Simulation summary

Crystal	Case	Method	Remark	Result
reaction Ir(C2H4)* → Ir* + C2H4* on Ir(111) precovered with 3.9 CO per nm²	1.03 nm² cell	rev-vdW-DF2	DFT didn't follow the whole path	Ir-C distance in the transition state (breaking bond) 2.61 Å; magnitude of the transition state's imaginary frequency (rigid slab) 54 cm-1; net Bader charge on the adsorbate in the transition state -0.03 e; zero-point correction to the forward barrier -0.03 eV
amorphous sp²-bonded BN	reaction B-N + NH3 → B-NH2 + H-N of one molecule with one B-N bond, mean over 3 typical bonds	r²SCAN on r²SCAN+rVV10 geometries	the same calculation in r2SCAN+rVV10 missed its lab check on reaction energies; the glass is a bond-switching model; at some sites the attacked bond doesn't fully break	reaction energy (from the free gas and the empty glass, negative if favourable) 0.31 eV